{"compound": "thermal ALD recipe for Ru on Ru(10-11) (pulse order: (EtCp)Ru(DMPD), HCOOH)", "system": "doses: 10 Pa for 2 s then 100 Pa for 10 s, with 5 s purges, dmpd: 2,4-dimethylpentadienyl", "method": "a mean-field microkinetic model on RPBE//rev-vdW-DF2 (worse than guessing on published processes)", "remark": "this model missed its lab check; the model has no sink for the precursor's carbon, so any that stays limits growth; no growth of Ru; that may be false, as this functional puts deposition too far uphill", "net growth per cycle (GPC) of Ru at 100 °C [atoms/nm²]": 0.00, "net growth per cycle (GPC) of Ru at 200 °C [atoms/nm²]": 0.00, "net growth per cycle (GPC) of Ru at 300 °C [atoms/nm²]": 0.00, "net growth per cycle (GPC) of Ru at 400 °C [atoms/nm²]": 0.00}